Computed values

1. Ag₂BaGeS₄ (space group I222): Boltzmann equation in r2SCAN+rVV10 mode-averaged phonon linewidth normalized by frequency at 300 K in r2SCAN with van der Waals corrections 10.7 %
2. LiGe₂Te₃ (space group C2/m), temperature: 300: Boltzmann equation in r2SCAN+rVV10 mode-averaged phonon linewidth normalized by frequency at 300 K in r2SCAN with van der Waals corrections 11.7 %